Calculated properties

When Hf3N2TiZr4 (space group Fmmm) is calculated with PBEsol, the DOS within ~0.4 eV of E_F is 0.862 states/eV per atom, the Hill shear modulus is 79.67 GPa, the Young's modulus (Voigt–Reuss–Hill average) is 203.2 GPa, the Γ-point frequency of the computational cell's topmost phonon branch is 544.6 cm^-1, the mixing energy relative to Hf2Zr2N and Ti2Zr2N in the P4/mmm structure is 6.591 meV atom⁻¹ and the VRH Poisson's ratio is 0.275.
When PbTi3 (space group Cmcm) is calculated with HISS, the DOS within ~0.4 eV of E_F is 0.685 states/eV per atom.
When CdTi2 (space group C2/m) is calculated with r2SCAN (remark: doubtful: the average over energy may be far from the value at the Fermi level itself, and can even change the other way), the DOS within ~0.4 eV of E_F is 0.672 states/eV per atom.
We ran TM on Ag2Au4BaSrZn4 (space group C2/m) and found that its DOS within ~0.4 eV of E_F is 0.385 states/eV per atom.